Compound & Space group & Case & Method & Remark & Result \\
\hline
lone Al adatom at an A-type step edge on the Al(111) surface & - & - & transition-state theory on PBEsol with r2SCAN+rVV10's prefactor & the same calculation in r2SCAN+rVV10 missed its lab check on barriers & rate per path of descending the step by a hop (25 °C) 84000 s⁻¹; rate per path of descending the step by a hop (100 °C) 3e+06 s⁻¹; rate per path of descending the step by a hop (250 °C) 1.8e+08 s⁻¹; rate per path of descending the step by a hop (400 °C) 1.7e+09 s⁻¹ \\
hydroxylated α-quartz SiO2(0001) (9.7 geminal silanols/nm²) & - & etch step (*O)SiF3 + Cl2(g) → *OCl + SiClF3(g) (Cl2 breaking the last Si-O back bond; once the site has reacted with 1 HF), in-plane cell area of 1.44 nm² & HSE06-D3(BJ)//r2SCAN+rVV10 & - & lowest unoccupied level of the slab (after the step, with any gaseous product gone, relative to vacuum) -2.96 eV \\
Zr-doped wurtzite Al0.75Sc0.25N with Zr on 6.25% of cation sites and charge-compensating vacancies on 2.08% of cation sites & - & (0001)-oriented film at 0% biaxial strain, single Al32Sc12Zr3N48 special quasirandom structure & DFT-r2SCAN & not checked against measurements & lattice constant a 3.279 Å; lattice constant c 4.949 Å \\
clean Ru(0001) surface & - & As atom (bonded to 3 H, and to Ru of the surface) of intact adsorbed AsH3, coverage = 0.99/nm2 & r2SCAN ΔSCF on r2SCAN+rVV10 geometries & its lab check passed, but had no case like this; its calibration, in a metal, may not carry over; at best metastable, as a reacted form is lower & core-level As 3d5/2 binding energy (from the Fermi level, calibrated to one measured line) 42.47 eV \\
amorphous Al2O3 with 7.2 OH/nm² & - & reaction O-H* + HfCl4 → O-HfCl3* + HCl at a full inhibitor layer of (dimethylamino)trimethylsilane (bound by SiMe3(NMe2) + H* → SiC3H9* + C2H7N; 2.7 per nm²), 1.11 nm² slab cell, gas phase at 10 Pa & transition-state theory on ωB97M-V//r2SCAN+rVV10 & not checked against measurements; one patch of a glass that a learned potential made; the slab has a lower form; with estimated vibrations & Arrhenius activation energy of the reaction from the adsorbed state (250 °C) 0.80 eV; log10 of the rate constant of the reaction from the adsorbed state in s⁻¹ (250 °C) 5.4; log10 of the reverse rate constant in s⁻¹ (250 °C) 9.8; log10 of the reaction probability per collision (250 °C) -2.8 \\
P6_3mc ZnO with a substitutional Ge_Zn concentration of 5.9×10²⁰ cm⁻³ (1.39% of Zn sites) & - & neutral dopants in a periodic supercell, undoped r2SCAN lattice parameters, without SOC & DFT-r2SCAN & the same calculation in HSE06 missed its lab check & rise of the absorption edge (undoped host with as many electrons in rigid bands) 1.353 eV; optical effective mass (undoped host with as many electrons in rigid bands) 0.470 m_e; unscreened plasma energy (undoped host with as many electrons in rigid bands) 1.86 eV \\
diamond cubic elemental silicon & Fd-3m, #227 & complex of a Zn substitutional and an interstitial H atom, charge 0, spin 1/2, about C1 symmetry, nucleus: Zn with 1 H at 1.75 Å and 3 Si at 2.33 to 2.39 Å, part of the defect, 2.39 Å from the atom with the most spin & PBEsol on HSE06 geometries & probably depends on the cell's size & net spin on the atom (in its Voronoi cell) 0.071 electrons \\
gas-phase reaction Pt(CH3)3Cp → Pt(CH3)Cp + C2H6 & - & - & PBE0-D3(BJ) & not checked against measurements; a ground state's spin is unsure & reaction enthalpy at 298 K 91.5 kJ/mol; reaction entropy at 298 K and 1 bar 147 J/(mol K) \\
IrAl & Pm-3m & free-standing 0.75 nm thick (100) film, 5 atomic layers, both faces Al-terminated & DFT-r2SCAN & this method missed its lab check on elements' work functions; magnetic here, unlike the bulk, perhaps spuriously & work function 4.26 eV \\
sigma-5 (310)[001] symmetric tilt grain boundary in fcc Rh with Zn impurity & - & Γ = 1/0.91 atoms/nm² & RPBE & the same calculation in r2SCAN missed its lab check & segregation energy from a substitutional site in bulk Rh (negative if bound) (most stable site) -0.14 eV \\
near-interface Al_Si defect on a Si DB site (three N neighbors) in the SiO2/Si3N4 stack & - & 2.0 angstroms inside the Si3N4 (amorphous) from interface 1 & DFT-HSE06 & one site in one model; this method missed its lab check & isotropic Al-27 hyperfine coupling of the atom with the most spin (charge state -3) 830.9 MHz \\
gas-phase reaction e + VI4 → VI3 + I⁺ + 2e & - & - & r2SCAN-D4//ωB97X-D3(BJ) & not checked against measurements; includes a large, rough spin-orbit shift & thermochemical threshold energy at 0 K 12.50 eV \\
gaseous Ir(NMe2)2⁺ & - & triplet, cation of: bis(dimethylamido)iridium & ωB97X-D3(BJ) & a ground state's spin is unsure & Ir-N distance (center to ligand) 1.854 Å; N-Ir-N angle 133 degrees \\
single H2 molecule on freestanding graphene with a pore formed by removing one six-carbon ring and substituting N for the 6 edge atoms & - & - & transition-state theory on rev-vdW-DF2 on r2SCAN+rVV10 geometries & not checked against measurements; the molecule can also react with the sheet; rough, by a factor of ten or more; no tunnelling & log10 of the rate of crossing the barrier through the sheet in s⁻¹ (per opening, from the gas at 1 bar, 25 °C) 4.2; log10 of the rate of crossing the barrier through the sheet in s⁻¹ (per opening, from the gas at 1 bar, 400 °C) 6.3 \\
unsupported (101) nanosheet comprising 5 cationic layers of m-Hf0.5Zr0.5O2 (P21/c) & - & alternating Hf/Zr atomic layers, clean surfaces & r2SCAN+rVV10 & not checked against measurements & mean bond length in cation layer 1 (counted from the face with the higher vacuum level) 2.034 Å; mean bond length in cation layer 2 (counted from the face with the higher vacuum level) 2.076 Å; mean bond length in cation layer 3 (counted from the face with the higher vacuum level) 2.143 Å; mean bond length in cation layer 4 (counted from the face with the higher vacuum level) 2.109 Å; mean bond length in cation layer 5 (counted from the face with the higher vacuum level) 2.031 Å \\
silicon nitride wet-etch step in which H2O cleaves the Si-N bond of the model cluster SiH(OH)2-NHSiH3 in aqueous solution & - & in neat water with 3 additional explicit waters, direct route without adduct formation & B3LYP-D4/C-PCM & this method missed its lab check; ωB97M-V's Si-N barriers are far below those from measured etch rates & Gibbs energy rise at 25 °C (between the two points that set ωB97M-V's barrier) 78.4 kJ/mol \\
W(110) with a terrace I density of 3.5 per nm² & - & etch step *WI3 + *I → WI4(g) (the W is an adatom, and takes I from the terrace), cell area 1.13 nm² & r2SCAN+rVV10 & not checked against measurements; other bonds change too & reaction energy (to the adsorbed products, before desorption) 0.33 eV \\
an isolated pair of neutral Mn and Rb atoms & - & lowest electronic state found, relative to the separate atoms & scalar-relativistic r2SCAN & not checked against measurements & interaction energy (1.2 Å apart) 49.63 eV; interaction energy (1.3 Å apart) 33.06 eV; interaction energy (1.4 Å apart) 22.20 eV; interaction energy (1.5 Å apart) 15.17 eV; interaction energy (1.6 Å apart) 10.57 eV; interaction energy (1.8 Å apart) 5.359 eV \\
bare Co(0001) surface & - & ordered monolayer of the amine C8H19N (R-NH2 → RNH2*, R = octyl), 3.81 molecules per square nanometre, with 1 in the computational cell & rev-vdW-DF2 & this kind of calculation missed its lab check; such tilts were far too large & tilt of the tails from the surface normal 52 degrees \\
Mn at the coincidence interface of Mo(110) with Ti-terminated TiN(111) & - & one solute atom per 0.98 nm², matched at 14:13 surface cells, rotated by 0.8°, TiN strained by 0.2% and -2.7% & RPBE & the same calculation in r2SCAN missed its lab check; an idealized interface, with no sites tried inside the TiN & Rice-Wang change in the work of separation per solute atom (negative if embrittling) (solute on the TiN fracture surface) 0.28 eV \\
a (001) superlattice of anatase TiO2 and ZrO2 & - & 1 and 1 cation planes in turn, stress-free, space group C2, the ideal anatase cell's axes a ≤ b & DFT (LDA) & not checked against measurements; the cell is polar, so this may be a frozen ferroelectric's response & ionic polarization from formal charges 9.4 μC/cm² \\
H_O in the TiN(001)/a-Al2O3/TiN(001) stack with 5.2 excess O per nm² & - & site coordinated to 2 Al and 1 Ti, 1.8 Å from the electrode's surface plane at interface 1, 8.6×10¹³ cm⁻² & LAK & one site in one model; not checked against measurements & formation energy at the electrode's Fermi level (against H2 molecules and O2 molecules) 4.80 eV \\
Σ51 (1 1 10)[1-10] symmetric tilt grain boundary in bcc Mo & - & - & LAK + Landauer transport & the same calculation in r2SCAN missed its lab check & specific resistance 0.630 fΩ m²; mean electron reflection probability 42.9 %; Landauer conductance per area 0.6814 ×10¹⁵ S/m² \\
Hf0.5Zr0.5O2 in the tetragonal P42/nmc structure with Gd replacing 6.25% of the cations, charge-balanced by vacancies on 1.56% of the O sites & - & Hf15Zr15Gd2O63 SQS supercell, one configuration, matched to the polar phase's (001) plane at -1% biaxial strain, own lowest-energy orientation & DFT-PBEsol & the same calculation in r2SCAN+rVV10 missed its lab check; the tetragonal cell is distorted, and is tetragonal only on average & mean static permittivity (at fixed strain) 32.3; static permittivity normal to the film (at fixed strain, with its fourfold axis along the film's normal) 23.1; lowest principal static permittivity (at fixed strain) 22.9; middle principal static permittivity (at fixed strain) 35.1; highest principal static permittivity (at fixed strain) 38.9 \\